Calculated properties

r2SCAN run on Lu-doped ZnO (P63mc, 2.78% of Zn sites substituted, 1.2×10²¹ cm⁻³), periodic array of neutral dopants, at the undoped r2SCAN lattice, site symmetry 3m (remark: not checked against measurements) finished: average first-shell distance around lutetium = 2.068 Å, shortest bond length around Lu = 2.063 Å, longest bond distance from Lu to its first coordination shell = 2.082 Å, shift of Lu away from its nominal lattice site = 0.06 Å, average nearest-neighbor distance of the replaced atom in the undoped crystal = 1.973 Å
r2SCAN run on Lu-substituted InGaZnO4 (R3m, 25% of the Ga sublattice, 3.1×10²¹ cm⁻³), crystal with Ga and Zn in separate layers, periodic array of neutral dopants, at the undoped r2SCAN lattice, site symmetry 3m (remark: not checked against measurements) finished: average first-shell distance around lutetium = 2.072 Å, shortest bond length around Lu = 2.037 Å, longest bond distance from Lu to its first coordination shell = 2.135 Å, shift of Lu away from its nominal lattice site = 0.05 Å, average nearest-neighbor distance of the replaced atom in the undoped crystal = 1.932 Å